Calculated properties

Q: What does revPBE give for tetragonal VMoS$_5$ (I4mm, tetragonal)?
A: The electronic density of states near the Fermi level (within about 0.2 eV) is 0.642 states/eV per atom.

Q: What does rev-vdW-DF2 give for tetragonal In$_2$GaSbAs$_4$ (I-4, tetragonal) (constrained to the In$_2$GaAlAs$_4$ lattice)?
A: The electronic density of states near the Fermi level (within about 0.2 eV) is 0.319 states/eV per atom.

Q: What does PBE give for CoAs2 (Pnnm)?
A: The electronic density of states near the Fermi level (within about 0.2 eV) is 0.340 states/eV per atom.

Task: estimate the GFN1-xTB (tight binding) result for a sheet of W$_2$NbS$_3$Se$_3$.
Answer: electronic density of states near the Fermi level (within about 0.2 eV) 0.658 states/eV per atom

Experiment gives Mg (hcp, P63/mmc) a shear modulus of 17.3 GPa (polycrystal). Experiment gives Mg (hexagonal, P63/mmc) a Young's modulus of 45 GPa.
Q: What does PBE give for Mg (Fm-3m)?
A: The electronic density of states near the Fermi level (within about 0.2 eV) is 0.492 states/eV per atom, the ⟨v$_F$⟩ is 10.96 10⁵ m/s, the VRH shear modulus G is 14.42 GPa, the E$_{VRH}$ is 38.09 GPa, the C$_{11}$ is 45.09 GPa and the C$_{12}$ is 30.74 GPa.

Task: estimate the PBE result for trigonal SnSi$_2$ (P-3m1, trigonal).
Answer: electronic density of states near the Fermi level (within about 0.2 eV) 0.243 states/eV per atom

Q: What does PBE give for hexagonal RhCo (P-6m2, hexagonal) (biaxially strained by -2.4% in the (10-10) plane)?
A: The electronic density of states near the Fermi level (within about 0.2 eV) is 1.153 states/eV per atom, the ⟨v$_F$⟩ is 3.457 10⁵ m/s, the electron spin polarization in an energy window around E$_F$ is -2.34 % and the maximum site-projected spin moment is 1.895 μ_B.

Task: estimate the r²SCAN result for orthorhombic CaZn$_2$Cu$_3$ (Cmmm, orthorhombic) (-1.5% uniaxial strain parallel to [100]) (remark: doubtful: the k-mesh, or the interpolation on it, may be too coarse).
Answer: electronic density of states near the Fermi level (within about 0.2 eV) 0.445 states/eV per atom

Q: What does WC give for orthorhombic WNbSi$_4$ (Cmmm, orthorhombic)?
A: The electronic density of states near the Fermi level (within about 0.2 eV) is 0.263 states/eV per atom.

Q: What does PBEsol give for Mg7V (Fm-3m) (remark: not the ground state)?
A: The electronic density of states near the Fermi level (within about 0.2 eV) is 0.760 states/eV per atom, the electron spin polarization in an energy window around E$_F$ is 9.91 % and the maximum site-projected spin moment is 2.379 μ_B.

Q: What does r²SCAN+rVV10 give for a sheet of VGe2As (-0.5% biaxial strain in its plane)?
A: The electronic density of states near the Fermi level (within about 0.2 eV) is 0.371 states/eV per atom.

Q: What does LDA+SOC give for Cu2AsF (P-4m2)?
A: The electronic density of states near the Fermi level (within about 0.2 eV) is 0.236 states/eV per atom and the ⟨v$_F$⟩ is 6.869 10⁵ m/s.